freestanding polar orthorhombic (Pmn2_1) HfO$_2$ (010) slab with 5 cation layers, indexed on a 3.4 × 5.1 × 3.8 Å cell, bare | r²SCAN+rVV10 (remark: not checked against measurements; the k-mesh can miss a band edge) | surface ionization potential on the side where the vacuum level lies higher 7.73 eV | depth of the valence band maximum below the lower of the two surface vacuum levels 7.07 eV | higher-vacuum-level-side electron affinity 3.78 eV | lower-vacuum-level-side electron affinity 3.12 eV | theoretical E$_g$ (counting any surface states) 3.95 eV
T-phase (P42/nmc) ZrO$_2$ (001) film with 6 layers of metal ions and vacuum on both sides, indexed on a 3.6 × 3.6 × 5.2 Å cell, bare | HSE06 on r²SCAN+rVV10 geometries (remark: this method missed its lab check; the k-mesh can miss a band edge) | IE from the bulk valence band edge (two-face mean) 8.86 eV
M-phase (P21/c) Hf$_{0.5}$Zr$_{0.5}$O$_2$ (010) film with 6 layers of metal ions and vacuum on both sides, Hf and Zr in alternate planes, with 2 H2O taken up on each face per 27 Å² cell | r²SCAN+rVV10 (remark: the same calculation in HSE06 missed its lab check; sensitive to the arrangement of H; the k-mesh can miss a band edge) | IE from the bulk valence band edge (two-face mean) 6.00 eV